First-principles data

compound, symmetry, case, functional, remark, result
C4 Mo1 Ti2 Zr1(11-20), "R3m, no. 160", film thickness 4.7 Å, HSE06, -, density of electronic states g(E) within roughly 0.2 eV on either side of the Fermi level 0.340 states/eV per atom
In1 Y2 Zn1, "P4/mmm, no. 123", -, LDA (VWN), -, density of electronic states g(E) within roughly 0.2 eV on either side of the Fermi level 0.767 states/eV per atom; Fermi-surface average of vF 3.139 10⁵ m/s
Ag1 Sr5 Zn4(101), "P4/mmm, no. 123", film thickness 11.2 Å, HISS, -, density of electronic states g(E) within roughly 0.2 eV on either side of the Fermi level 0.601 states/eV per atom
Au3 Sb2(11-20), "R-3m, no. 166", film thickness 7.9 Å, r2SCAN, -, density of electronic states g(E) within roughly 0.2 eV on either side of the Fermi level 0.514 states/eV per atom
Mg6AgAl, I4/mmm, "(100) surface, 11.2 Å film", PBEsol, -, density of electronic states g(E) within roughly 0.2 eV on either side of the Fermi level 0.429 states/eV per atom
Ga4 Nb2 Ti1(101), "I4/mmm, no. 139", film thickness 4.2 Å, PBEsol, -, density of electronic states g(E) within roughly 0.2 eV on either side of the Fermi level 0.801 states/eV per atom
Bi1 Pd4 Pt1, "C2/m, no. 12", -, PBEsol, -, density of electronic states g(E) within roughly 0.2 eV on either side of the Fermi level 0.658 states/eV per atom; G_VRH 39.76 GPa; Hill Young's modulus EH 111.1 GPa; Poisson's ratio (Hill) 0.397; aggregate compressional wave velocity VP 4.042 km/s; vt (polycrystal) 1.668 km/s
B2 C3 Tb2, "Cmmm, no. 65", -, PBEsol, -, density of electronic states g(E) within roughly 0.2 eV on either side of the Fermi level 1.842 states/eV per atom; spin polarization around the Fermi energy -92.52 %; largest local magnetic moment (spin contribution) 5.906 Bohr magnetons
Ni1 Se2(001), "I41/amd, no. 141", film thickness 9.7 Å, HISS, -, density of electronic states g(E) within roughly 0.2 eV on either side of the Fermi level 0.418 states/eV per atom
Mg6In2N, Fm-3m, "(111) surface, 20.4 Å film", PBEsol, -, density of electronic states g(E) within roughly 0.2 eV on either side of the Fermi level 0.413 states/eV per atom
Al8 Cu1 Rh2(010), "C2/m, no. 12", film thickness 20.4 Å, HISS, -, density of electronic states g(E) within roughly 0.2 eV on either side of the Fermi level 0.266 states/eV per atom
Ga1 Ru1 Sr1, -, "(101) slab, thickness ≈ 8 Å, indices referred to the ordered cell, Sn substituted for the outermost Ga", r2SCAN, -, density of electronic states g(E) within roughly 0.2 eV on either side of the Fermi level 0.766 states/eV per atom
BaLa3, R-3m, "(11-20) surface, 11.2 Å film", HISS+SOC, -, density of electronic states g(E) within roughly 0.2 eV on either side of the Fermi level 1.321 states/eV per atom
Co1 Ni2(001), "Immm, no. 71", film thickness 14.7 Å, HSE06, "doubtful: the cells may be in different spin or electronic states, so their differences needn't come from the stated change", density of electronic states g(E) within roughly 0.2 eV on either side of the Fermi level 0.342 states/eV per atom; spin polarization around the Fermi energy -29.73 %; largest local magnetic moment (spin contribution) 2.194 Bohr magnetons
Fe4 Ni1 Pt3(110), "P4/mmm, no. 123", film thickness 7.5 Å, r2SCAN, -, density of electronic states g(E) within roughly 0.2 eV on either side of the Fermi level 0.780 states/eV per atom; spin polarization around the Fermi energy -64.67 %; largest local magnetic moment (spin contribution) 3.468 Bohr magnetons
In2 Sc1 Y2(100), "P4/mbm, no. 127", film thickness 7.8 Å, HSE06, -, density of electronic states g(E) within roughly 0.2 eV on either side of the Fermi level 0.724 states/eV per atom